First-principles data

When SrCaLa4C2Sn2 (I4/mmm) is calculated with BEEF-vdW (remark: doubtful: it includes the strain energy of another functional's geometry), the formation energy referenced to the P4/mmm phases of CaLa2CSn and SrLa2CSn is 2.418 meV/atom. When Zn2ScSbSO5 (P1, triclinic) is calculated with AM05 (remark: doubtful: it includes the strain energy of another functional's geometry), the formation energy referenced to the R3 phases of ScZn2SbO6 and ScZn2SbS6 is 48.36 meV/atom. We ran DFT-HSE06 on Zr3MnO (Pm-3m) (-1% uniaxial strain along [110]) and found that its atomic volume is 17.6 Å³/atom. We ran rSCAN on Al5In2As4Sb3 (R3m, rhombohedral) (remark: doubtful: it includes the strain energy of another functional's geometry) and found that its heat of formation is -0.39 eV/atom.